r2SCAN gives CuRbCl2F (space group #15) a formation energy of -1.69 eV per atom.

PBE0 gives HgCr2O4 (mercury chromite) (space group #227) a net magnetic moment of 0.86 μB per atom.

AFQMC on cohesion (against r²SCAN) gives AlGaNa2C2 (space group #115) a correction by AFQMC to the cohesive energy of 0.00 eV per atom.

r²SCAN+rVV10 predicts that Ru2RbO4F3 (space group #8) has a volume of 14.0 Å³ per atom.

r2SCAN predicts that Sc2GdB6 (space group #191) has a shear modulus of 170 GPa and a Young's modulus of 388 GPa.

r2SCAN predicts that Lu2Au2In (space group P42/mnm) has a computed band gap of 0.00 eV.

PBE gives TiCuKS3 (space group #63) a volume of 20.6 Å³ per atom.

r2SCAN predicts that C14 CdCu2 has a volume of 14.3 Å³ per atom.